Simulation summary

HgO₄Tb₂ in C2/m by r²SCANh → static dielectric constant 12.6